aluminium nitride, substitutional tin impurity at the aluminum site (Sn_Al) by r²SCAN with HSE06 band edges (remark: the host's gap may be too narrow; this method missed its lab check) → transition level above valence band (+1/-1) 4.56 eV, transition level below conduction band (+1/-1) 1.04 eV